Simulation summary

ZnAg5 (P-6m2) by GGA-PBEsol → ρ_0λ along c 9.509 10⁻¹⁶ Ω m²